First-principles data

Task: estimate the DFT-PBEsol result for the (100) surface of orthorhombic Sc2SbSe (Pnma) (16.9 Å thick).
Answer: density of states within about 0.2 eV of the Fermi level 0.567 states/eV per atom

Q: What does DFT-PBEsol give for the (11-20) surface of CoNi3Cu4 (R3m) (4.9 Å film)?
A: The density of states within about 0.2 eV of the Fermi level is 1.200 states/eV per atom, the spin polarisation near the Fermi level is -65.92 % and the largest spin moment on one atom is 1.837 μB.

Q: What does DFT-PBEsol give for Cr5Fe3 (Cmmm)?
A: The density of states within about 0.2 eV of the Fermi level is 0.786 states/eV per atom, the spin polarisation near the Fermi level is 13.31 %, the shear modulus (Hill average) is 122.6 GPa, the Young's modulus (Hill average) is 317.0 GPa, the largest spin moment on one atom is 2.290 μB and the Poisson's ratio (Hill average) is 0.293.

Q: What does hybrid DFT (HSE06) give for tetragonal RhCo2Ni (P4mm)?
A: The density of states within about 0.2 eV of the Fermi level is 0.476 states/eV per atom, the spin polarisation near the Fermi level is -52.91 % and the largest spin moment on one atom is 2.139 μB.

Q: What does DFT-PBEsol give for the (110) surface of tetragonal ScZrRuGa (P4mm) (4.6 Å thick) (remark: doubtful)?
A: The density of states within about 0.2 eV of the Fermi level is 0.916 states/eV per atom.

Task: estimate the HISS result for the (10-10) surface of ScAl2 (P63/mmc) (13.8 Å film).
Answer: density of states within about 0.2 eV of the Fermi level 0.500 states/eV per atom

Task: estimate the DFT (LDA) result for orthorhombic MoPd2 (Cmcm).
Answer: density of states within about 0.2 eV of the Fermi level 0.574 states/eV per atom

Task: estimate the DFT (r2SCAN) result for the (110) surface of tetragonal SnTe3 (P4/mmm) (15.7 Å thick) (remark: doubtful).
Answer: density of states within about 0.2 eV of the Fermi level 0.346 states/eV per atom

Q: What does r²SCAN+rVV10 give for tetragonal HfTiMnRh (P4mm)?
A: The density of states within about 0.2 eV of the Fermi level is 0.222 states/eV per atom and the mean Fermi velocity is 3.981 10⁵ m/s.

Task: estimate the hybrid DFT (HSE06) result for trigonal Mg3RhCu2 (P-3m1).
Answer: density of states within about 0.2 eV of the Fermi level 0.319 states/eV per atom

Q: What does DFT-PBEsol give for a (010) film of NiCu2Al2 (about 7 Å thick ({001} on the underlying tetragonal axes), with In for the outermost Al) (remark: doubtful)?
A: The density of states within about 0.2 eV of the Fermi level is 0.424 states/eV per atom.

Task: estimate the DFT-PBEsol result for the (11-20) surface of trigonal Pd2CuIn (P3m1) (4.4 Å thick).
Answer: density of states within about 0.2 eV of the Fermi level 0.909 states/eV per atom

Task: estimate the BEEF-vdW result for O3-LiMoO2.
Answer: density of states within about 0.2 eV of the Fermi level 0.250 states/eV per atom and mean Fermi velocity 6.377 10⁵ m/s

Task: estimate the HISS result for the (110) surface of triclinic La6CN2 (P-1) (12.4 Å thick) (remark: doubtful: the cells may differ in a second way, such as a distortion that only some of them made, so their differences needn't come from the stated change).
Answer: density of states within about 0.2 eV of the Fermi level 0.892 states/eV per atom

Q: What does DFT (r2SCAN) give for a (010) film of Sc2Ni2Zn (about 8 Å thick (on the ordered crystal's own axes))?
A: The density of states within about 0.2 eV of the Fermi level is 0.889 states/eV per atom.

Q: What does rVV10 give for tetragonal MnCoSe2 (P-4m2) (remark: doubtful)?
A: The density of states within about 0.2 eV of the Fermi level is 0.985 states/eV per atom, the mean Fermi velocity is 1.792 10⁵ m/s, the spin polarisation near the Fermi level is -1.53 %, the shear modulus (Hill average) is 19.41 GPa, the Young's modulus (Hill average) is 48.69 GPa and the elastic constant C11 is 85.62 GPa.

Q: What does hybrid DFT (HSE06) give for a slab model of the (100) surface of TaCo2Ni (thickness: approx. 9 Å)?
A: The density of states within about 0.2 eV of the Fermi level is 0.279 states/eV per atom, the spin polarisation near the Fermi level is -6.76 % and the largest spin moment on one atom is 1.990 μB.

Task: estimate the DFT (r2SCAN) result for a (110) film of Y2NiZn (about 10 Å thick, with Lu for the outermost Y).
Answer: density of states within about 0.2 eV of the Fermi level 0.665 states/eV per atom

Q: What does TASK give for the (010) surface of Ti4In (Immm) (7.8 Å film)?
A: The density of states within about 0.2 eV of the Fermi level is 1.349 states/eV per atom.

Q: What does DFT-PBEsol give for the (0001) surface of rhombohedral V2WMo2 (R-3m) (17.7 Å thick)?
A: The density of states within about 0.2 eV of the Fermi level is 0.757 states/eV per atom.

Task: estimate the optB88-vdW result for the (11-20) surface of hexagonal TaW2MoP4 (P-6m2) (4.8 Å thick).
Answer: density of states within about 0.2 eV of the Fermi level 0.477 states/eV per atom

Task: estimate the DFT (r2SCAN) result for the (10-10) surface of hexagonal ScNi2Sb (P63/mmc) (7.2 Å thick).
Answer: density of states within about 0.2 eV of the Fermi level 0.649 states/eV per atom

Task: estimate the vdW-DF3-opt1 result for tetragonal Zr5AgIn4 (P4/mmm).
Answer: density of states within about 0.2 eV of the Fermi level 0.667 states/eV per atom

Q: What does DFT-PBEsol give for the (110) surface of tetragonal TaPd2Zn (P4/mmm) (4.0 Å thick)?
A: The density of states within about 0.2 eV of the Fermi level is 0.798 states/eV per atom.

Task: estimate the DFT (LDA) result for the (101) surface of tetragonal ScPd5Zn4 (P4/mmm) (9.3 Å thick) (remark: doubtful).
Answer: density of states within about 0.2 eV of the Fermi level 0.353 states/eV per atom

Q: What does TM give for tetragonal TiRh2Si (I4/mmm)?
A: The density of states within about 0.2 eV of the Fermi level is 0.447 states/eV per atom and the mean Fermi velocity is 2.750 10⁵ m/s.

Q: What does vdW-DF3-opt1 give for tetragonal VWSi4 (P4/mmm)?
A: The density of states within about 0.2 eV of the Fermi level is 0.310 states/eV per atom.

Q: What does BLYP give for the (110) surface of monoclinic LaZnAl (C2/m) (7.9 Å thick)?
A: The density of states within about 0.2 eV of the Fermi level is 0.847 states/eV per atom.

Q: What does hybrid DFT (HSE06) give for the (010) surface of monoclinic Sc3AsTe2 (C2/c) (6.0 Å thick)?
A: The density of states within about 0.2 eV of the Fermi level is 0.351 states/eV per atom.

Task: estimate the DFT (r2SCAN) result for Ti4CrGa3 (I4/mmm).
Answer: density of states within about 0.2 eV of the Fermi level 0.690 states/eV per atom

Task: estimate the hybrid DFT (HSE06) result for a slab model of the (100) surface of Hf4Fe (~12 Å thick, outermost Hf replaced by Zr).
Answer: density of states within about 0.2 eV of the Fermi level 0.669 states/eV per atom

Task: estimate the DFT (r2SCAN) result for the (10-11) surface of rhombohedral FePt4 (R-3m) (7.1 Å thick).
Answer: density of states within about 0.2 eV of the Fermi level 1.095 states/eV per atom, spin polarisation near the Fermi level 2.69 % and largest spin moment on one atom 3.449 μB